Computed values

compound  symmetry  theory  result
yttrium oxide fluoride  Pbca, no. 61  DFT-r2SCAN  rms vibrational amplitude of yttrium along a single axis at T = 298 K 0.063 Å; rms vibrational amplitude of oxygen along a single axis at T = 298 K 0.073 Å; rms vibrational amplitude of fluorine along a single axis at T = 298 K 0.089 Å
MnMoN$_2$ (manganese molybdenum nitride)  Pbcm, no. 57  DFT-r2SCAN  rms vibrational amplitude of manganese along a single axis at T = 298 K 0.077 Å; rms vibrational amplitude of molybdenum along a single axis at T = 298 K 0.044 Å; rms vibrational amplitude of nitrogen along a single axis at T = 298 K 0.061 Å
LaRhSi (lanthanum rhodium silicide)  P2$_1$3, no. 198  DFT-r2SCAN  rms vibrational amplitude of lanthanum along a single axis at T = 298 K 0.105 Å; rms vibrational amplitude of rhodium along a single axis at T = 298 K 0.101 Å; rms vibrational amplitude of silicon along a single axis at T = 298 K 0.103 Å
potassium metaantimonate  Fd$\bar{3}$m, no. 227  DFT-r2SCAN  rms vibrational amplitude of potassium along a single axis at T = 298 K 0.169 Å; rms vibrational amplitude of antimony along a single axis at T = 298 K 0.051 Å; rms vibrational amplitude of oxygen along a single axis at T = 298 K 0.078 Å
alpha-AgF2  Pbca  DFT-r2SCAN  rms vibrational amplitude of silver along a single axis at T = 298 K 0.105 Å; rms vibrational amplitude of fluorine along a single axis at T = 298 K 0.138 Å
Li$_8$CeO$_6$ (lithium cerium oxide)  R$\bar{3}$, no. 148  DFT-r2SCAN  rms vibrational amplitude of lithium along a single axis at T = 298 K 0.116 Å; rms vibrational amplitude of cerium along a single axis at T = 298 K 0.066 Å; rms vibrational amplitude of oxygen along a single axis at T = 298 K 0.088 Å
As4 Si3  P$\bar{4}$3m, no. 215  DFT-r2SCAN  rms vibrational amplitude of silicon along a single axis at T = 298 K 0.087 Å; rms vibrational amplitude of arsenic along a single axis at T = 298 K 0.089 Å
Mg$_2$Mn$_2$Ta$_2$O$_9$ (magnesium manganese tantalum oxide)  P$\bar{3}$c1, no. 165  r2SCAN+U  rms vibrational amplitude of magnesium along a single axis at T = 298 K 0.075 Å; rms vibrational amplitude of manganese along a single axis at T = 298 K 0.078 Å; rms vibrational amplitude of tantalum along a single axis at T = 298 K 0.059 Å; rms vibrational amplitude of oxygen along a single axis at T = 298 K 0.076 Å
ScRu3C  Pm-3m  DFT-r2SCAN  rms vibrational amplitude of scandium along a single axis at T = 298 K 0.067 Å; rms vibrational amplitude of ruthenium along a single axis at T = 298 K 0.057 Å; rms vibrational amplitude of carbon along a single axis at T = 298 K 0.062 Å
Al2 Mg3 O12 Si3  Ia$\bar{3}$d, no. 230  DFT-r2SCAN  rms vibrational amplitude of magnesium along a single axis at T = 298 K 0.097 Å; rms vibrational amplitude of aluminum along a single axis at T = 298 K 0.058 Å; rms vibrational amplitude of silicon along a single axis at T = 298 K 0.055 Å; rms vibrational amplitude of oxygen along a single axis at T = 298 K 0.071 Å
Co(H$_2$PO$_4$)$_2$·2H$_2$O  P2$_1$/c, no. 14  r2SCAN+U+rVV10  rms vibrational amplitude of cobalt along a single axis at T = 298 K 0.091 Å; rms vibrational amplitude of hydrogen along a single axis at T = 298 K 0.162 Å; rms vibrational amplitude of phosphorus along a single axis at T = 298 K 0.095 Å; rms vibrational amplitude of oxygen along a single axis at T = 298 K 0.124 Å
MgSe  P63/m  r2SCAN+rVV10  rms vibrational amplitude of magnesium along a single axis at T = 298 K 0.140 Å; rms vibrational amplitude of selenium along a single axis at T = 298 K 0.138 Å
chalcopyrite ZnGeSb2  I-42d  r2SCAN+rVV10  rms vibrational amplitude of zinc along a single axis at T = 298 K 0.120 Å; rms vibrational amplitude of germanium along a single axis at T = 298 K 0.103 Å; rms vibrational amplitude of antimony along a single axis at T = 298 K 0.103 Å
F2 O1 Se1 Sm2  P6$_3$/m, no. 176  DFT-r2SCAN  rms vibrational amplitude of samarium along a single axis at T = 298 K 0.069 Å; rms vibrational amplitude of oxygen along a single axis at T = 298 K 0.076 Å; rms vibrational amplitude of selenium along a single axis at T = 298 K 0.080 Å; rms vibrational amplitude of fluorine along a single axis at T = 298 K 0.089 Å
CoAlO$_3$ (cobalt aluminum oxide)  R$\bar{3}$, no. 148  r2SCAN+U  rms vibrational amplitude of cobalt along a single axis at T = 298 K 0.044 Å; rms vibrational amplitude of aluminum along a single axis at T = 298 K 0.053 Å; rms vibrational amplitude of oxygen along a single axis at T = 298 K 0.057 Å
P1 Ru1 Se1  P2$_1$/c, no. 14  DFT-r2SCAN  rms vibrational amplitude of ruthenium along a single axis at T = 298 K 0.050 Å; rms vibrational amplitude of phosphorus along a single axis at T = 298 K 0.061 Å; rms vibrational amplitude of selenium along a single axis at T = 298 K 0.056 Å
Cs$_4$FeO$_3$ (cesium iron oxide)  P$\bar{1}$, no. 2  r2SCAN+U+rVV10  rms vibrational amplitude of cesium along a single axis at T = 298 K 0.149 Å; rms vibrational amplitude of iron along a single axis at T = 298 K 0.120 Å; rms vibrational amplitude of oxygen along a single axis at T = 298 K 0.165 Å
Zr$_2$Ni$_{21}$B$_6$ (zirconium nickel boride)  Fm$\bar{3}$m, no. 225  DFT-r2SCAN  rms vibrational amplitude of zirconium along a single axis at T = 298 K 0.066 Å; rms vibrational amplitude of nickel along a single axis at T = 298 K 0.067 Å; rms vibrational amplitude of boron along a single axis at T = 298 K 0.074 Å
SrAgAs (strontium silver arsenide)  P$\bar{6}$2m, no. 189  DFT-r2SCAN  rms vibrational amplitude of strontium along a single axis at T = 298 K 0.093 Å; rms vibrational amplitude of silver along a single axis at T = 298 K 0.133 Å; rms vibrational amplitude of arsenic along a single axis at T = 298 K 0.093 Å
Fe1 Mg2 O6 Sb1  R3, no. 146  r2SCAN+U  rms vibrational amplitude of magnesium along a single axis at T = 298 K 0.070 Å; rms vibrational amplitude of iron along a single axis at T = 298 K 0.062 Å; rms vibrational amplitude of antimony along a single axis at T = 298 K 0.051 Å; rms vibrational amplitude of oxygen along a single axis at T = 298 K 0.069 Å
cubic cobalt diselenide  Pa$\bar{3}$, no. 205  DFT-r2SCAN  rms vibrational amplitude of cobalt along a single axis at T = 298 K 0.070 Å; rms vibrational amplitude of selenium along a single axis at T = 298 K 0.070 Å
Rb$_2$ZnH$_4$ (rubidium zinc hydride)  Pnma, no. 62  DFT-r2SCAN  rms vibrational amplitude of rubidium along a single axis at T = 298 K 0.158 Å; rms vibrational amplitude of zinc along a single axis at T = 298 K 0.135 Å; rms vibrational amplitude of hydrogen along a single axis at T = 298 K 0.215 Å
Ba6Sc2Al4O15  P2/c  DFT-r2SCAN  rms vibrational amplitude of barium along a single axis at T = 298 K 0.083 Å; rms vibrational amplitude of scandium along a single axis at T = 298 K 0.078 Å; rms vibrational amplitude of aluminum along a single axis at T = 298 K 0.064 Å; rms vibrational amplitude of oxygen along a single axis at T = 298 K 0.093 Å
scheelite-type BaMoO4  I41/a  DFT-r2SCAN  rms vibrational amplitude of barium along a single axis at T = 298 K 0.097 Å; rms vibrational amplitude of molybdenum along a single axis at T = 298 K 0.091 Å; rms vibrational amplitude of oxygen along a single axis at T = 298 K 0.123 Å
B6 Cs2 H24 Li1 Y1  Fm$\bar{3}$, no. 202  DFT-r2SCAN  rms vibrational amplitude of cesium along a single axis at T = 298 K 0.195 Å; rms vibrational amplitude of lithium along a single axis at T = 298 K 0.317 Å; rms vibrational amplitude of yttrium along a single axis at T = 298 K 0.119 Å; rms vibrational amplitude of boron along a single axis at T = 298 K 0.152 Å; rms vibrational amplitude of hydrogen along a single axis at T = 298 K 0.213 Å
Pd7Se4  P21212  DFT-r2SCAN  rms vibrational amplitude of palladium along a single axis at T = 298 K 0.096 Å; rms vibrational amplitude of selenium along a single axis at T = 298 K 0.092 Å
kappa-Zr$_9$Mo$_4$Fe  -  DFT-r2SCAN  rms vibrational amplitude of zirconium along a single axis at T = 298 K 0.084 Å; rms vibrational amplitude of molybdenum along a single axis at T = 298 K 0.074 Å; rms vibrational amplitude of iron along a single axis at T = 298 K 0.088 Å
Cu2 La2 O2 S1 Te1  P4mm, no. 99  DFT-r2SCAN  rms vibrational amplitude of lanthanum along a single axis at T = 298 K 0.078 Å; rms vibrational amplitude of copper along a single axis at T = 298 K 0.158 Å; rms vibrational amplitude of oxygen along a single axis at T = 298 K 0.086 Å; rms vibrational amplitude of tellurium along a single axis at T = 298 K 0.100 Å; rms vibrational amplitude of sulfur along a single axis at T = 298 K 0.110 Å
tetragonal terbium(III) phosphate  -  DFT-r2SCAN  rms vibrational amplitude of terbium along a single axis at T = 298 K 0.061 Å; rms vibrational amplitude of phosphorus along a single axis at T = 298 K 0.060 Å; rms vibrational amplitude of oxygen along a single axis at T = 298 K 0.082 Å
Dy6FeTe2  P-62m  r2SCAN+rVV10  rms vibrational amplitude of dysprosium along a single axis at T = 298 K 0.092 Å; rms vibrational amplitude of iron along a single axis at T = 298 K 0.114 Å; rms vibrational amplitude of tellurium along a single axis at T = 298 K 0.087 Å
Ba3CaMo2O9  C2  r2SCAN+U  rms vibrational amplitude of barium along a single axis at T = 298 K 0.088 Å; rms vibrational amplitude of calcium along a single axis at T = 298 K 0.066 Å; rms vibrational amplitude of molybdenum along a single axis at T = 298 K 0.058 Å; rms vibrational amplitude of oxygen along a single axis at T = 298 K 0.103 Å
As2 Co1 O4  P4$_2$/m, no. 84  r2SCAN+U  rms vibrational amplitude of cobalt along a single axis at T = 298 K 0.085 Å; rms vibrational amplitude of arsenic along a single axis at T = 298 K 0.091 Å; rms vibrational amplitude of oxygen along a single axis at T = 298 K 0.106 Å